DFT results

ZnCu2SiS2Te2 in C2 by vdW-DF-cx -> mean electron mass 0.13 electron masses
Sn2CdSrP4 in I-4 by PBEsol -> mean electron mass 0.07 electron masses
ordered CaCd0.5Zn0.5Te2 in I-4 by r²SCAN+D4 -> mean electron mass 0.27 electron masses
Zn4Cd3Te7 in R3m by PBEsol -> mean electron mass 0.07 electron masses